| compound | symmetry | case | functional | remark | result |
|---|---|---|---|---|---|
| hexagonal VNiGa | P-6m2 | Si_Ga defect, 1 out of 12 | DFT (PBEsol) | - | average DOS within approximately ±0.4 eV of the Fermi level 1.000 states/eV per atom |
| MgZn6O7 | I-4m2 | Fe substituting for Zn (site 3 of 3), 16.7% Fe | HSE06 hybrid DFT | doubtful: the moment doesn't fit the electron count, so bands are partly filled on this k-mesh | computed largest spacing between adjacent energy levels near the Fermi level 0.426 eV; computed ε(lowest unoccupied) − ε(highest occupied) 0.000 eV; net spin magnetic moment per cell 4.169 μB; maximum local spin moment 3.783 μB |